Cd3S2Se (space group P3m1), neutral Se vacancy (site 1 of 2), 36-atom cell / HSE06 (remark: doubtful) / computed HOMO-LUMO energy gap ΔE_HL: 1.729 eV
Al2PAs (space group R3m), neutral As vacancy, +1.2% equibiaxial strain in (0001) ∥ cubic {111}, supercell size: 52 atoms / rSCAN (remark: doubtful) / computed HOMO-LUMO energy gap ΔE_HL: 0.395 eV
In4PAs2Sb (space group R3m) / WC / computed HOMO-LUMO energy gap ΔE_HL: 0.000 eV
InGa3Se4 (space group P3m1), neutral Ga-on-Se antisite defect (site 3 of 4), 32-atom simulation cell / PBE+D3(BJ) (remark: doubtful: the moment doesn't fit the electron count, so bands are partly filled on this k-mesh) / computed HOMO-LUMO energy gap ΔE_HL: 0.000 eV
SnSiO4 (space group C2221), Cl incorporated on the O sublattice (site 2 of 2), 12.5% Cl doping / PBE0@PBE / computed HOMO-LUMO energy gap ΔE_HL: 2.098 eV / net μ_spin per cell: 1 μ_B / largest atomic spin magnetic moment: 0.250 μ_B
In2PAs (space group R3m), Si substituting for In (next to 4 As), 25% Si / LDA / computed HOMO-LUMO energy gap ΔE_HL: 0.000 eV
rock-salt SnTe, Al incorporated on the Sn sublattice, site fraction 1/16 / PBE / computed HOMO-LUMO energy gap ΔE_HL: 0.000 eV
Ga3Al3AsSb5 (space group P1) / LDA / computed HOMO-LUMO energy gap ΔE_HL: 0.000 eV
C (space group R-3m), neutral interstitial C, 36-atom simulation cell / rev-vdW-DF2 (remark: doubtful: the moment doesn't fit the electron count, so bands are partly filled on this k-mesh) / computed HOMO-LUMO energy gap ΔE_HL: 0.000 eV
Al2NP (space group P3m1), Si substituting for P, 1 in 9 / HSE06 / computed HOMO-LUMO energy gap ΔE_HL: 0.000 eV
Mg2Cd3Zn3O8 (space group P3m1), Au incorporated on the Mg sublattice (site 2 of 2), 16.7% Au doping / PBEsol / computed HOMO-LUMO energy gap ΔE_HL: 0.000 eV
CdZn2In2O6 (space group R3m), Ga incorporated on the Zn sublattice (site 1 of 2), 25% Ga doping / LDA / computed HOMO-LUMO energy gap ΔE_HL: 0.000 eV